Calculated properties

Crystal; System; Method; Remark; non-dissociative adsorption energy (negative if bound) [eV]
amorphous Si3N4 with 4.3×10¹⁴ cm⁻² NH2 and 4.3×10¹⁴ cm⁻² NH; "tricarbonyl(trimethylenemethane)ruthenium adsorbed on a full inhibitor layer of butanal (bound by butanal → C4H8O*; 0.9 per nm²), cell footprint 1.16 nm²"; ωB97M-V//r2SCAN+rVV10; "not checked against measurements; one patch of a glass that a learned potential made; the slab has a lower form"; -0.84
a-HfO2 with an OH site density of 6.7 sites/nm²; "(cyclopentadienyl)tris(dimethylamido)hafnium adsorbed on a full inhibitor layer of ethanethiol (bound by EtSH + OH* → C2H5S* + H2O; 3.3 per nm²), cell footprint 1.19 nm²"; ωB97M-V//r2SCAN+rVV10; "not checked against measurements; one patch of a glass that a learned potential made"; -1.04